Simulation summary

With r²SCAN+U, we obtain for HfVO4 [C2/m] a highest phonon frequency ω_max of 1008 cm⁻¹, a maximum ω_LO(Γ) of 1008 cm⁻¹, a phonon band centre of 380 cm⁻¹, a Debye temperature from the mean phonon frequency of 728 K, a width of the widest forbidden frequency range between phonon bands of 86 cm⁻¹ and a zero-point energy (ZPE) of 70.6 meV per atom.

With r²SCAN, we obtain for stillwellite-type SrBPO5 a Sr-projected mean phonon frequency of 128 cm⁻¹, a B-projected mean phonon frequency of 837 cm⁻¹, a P-projected mean phonon frequency of 650 cm⁻¹ and an O-projected mean phonon frequency of 538 cm⁻¹.

Calculations on BaAgPdF6 [P1] with r²SCAN yield an Ag-projected mean phonon frequency of 61 cm⁻¹, a Ba-projected mean phonon frequency of 103 cm⁻¹, a Pd-projected mean phonon frequency of 218 cm⁻¹ and a F-projected mean phonon frequency of 259 cm⁻¹.

Calculations on Ag3Cr(NH3)6(CN)6·2H2O [P-1] with r²SCAN+rVV10 yield a one-dimensional rms displacement of Ag atoms at 0 K of 0.059 angstrom, a one-dimensional rms displacement of Cr atoms at 0 K of 0.048 angstrom, a one-dimensional rms displacement of C atoms at 0 K of 0.079 angstrom, a one-dimensional rms displacement of O atoms at 0 K of 0.086 angstrom, a one-dimensional rms displacement of N atoms at 0 K of 0.081 angstrom and a one-dimensional rms displacement of H atoms at 0 K of 0.159 angstrom.

With r²SCAN, we obtain for Ba3Sn2 [P43212] a ν of the strongest IR band of 92 cm⁻¹, an absolute infrared intensity of the most intense band of 180 km/mol, an IR intensity summed over all modes of 718 km/mol and a largest ω_LO among the polar modes of 142 cm⁻¹.

With PBEsol + SOC, we obtain for Heusler Cu2HfAl [Fm-3m] a resistivity temperature coefficient α at 300 K of 0.35 % per K, an electrical resistivity at 77 K of 2.6 micro-ohm cm, a 8 nm wire resistivity at 300 K along the best of three axes of 23 micro-ohm cm, a current-weighted electron mean free path at 300 K of 8.7 nm, a Drude momentum relaxation time at 300 K of 11 fs and an electronic thermal conductivity from the Wiedemann–Franz law at 300 K of 54 W m⁻¹ K⁻¹.

With r²SCAN, we obtain for the Y 3d core level of YScO3 [Imma] (reference: yttrium, in space group 194) a binding energy E_B (E_VBM = 0) of 155.65 eV, a core-level shift of -0.15 eV, an initial-state contribution to the core-level shift of -2.35 eV and a core-level shift due to final-state effects of 2.21 eV.

Calculations on Ru with r²SCAN yield an avg. on-site spring constant k of Ru of 245 N/m.

Calculations on Zn4MnOS4 [Cm] (T = 600 K) with r²SCAN yield an upper cut-off frequency enclosing 50% of the integrated spectral thermal conductivity κ(ω) for 100 nm grains of 57 cm⁻¹ and an upper cut-off frequency enclosing 90% of the integrated spectral thermal conductivity κ(ω) for 100 nm grains of 136 cm⁻¹.

With r²SCAN, we obtain for Sc3As2Se [Immm] a phonon energy at which the cumulative resistivity at 77 K reaches 50% of its total of 23 meV.

Calculations on Hf2Pd2InSb [I-42d] with r²SCAN yield a static k value of 23.

Calculations on Nd3AgSiS7 [P6_3] with r²SCAN yield a vibrational Helmholtz free energy at 50 K of 39 meV per atom, a vibrational Helmholtz free energy at 100 K of 35 meV per atom, a vibrational Helmholtz free energy at 200 K of 18 meV per atom, a vibrational Helmholtz free energy at 298 K of -8 meV per atom, a vibrational Helmholtz free energy at 600 K of -132 meV per atom and a vibrational Helmholtz free energy at 1000 K of -354 meV per atom.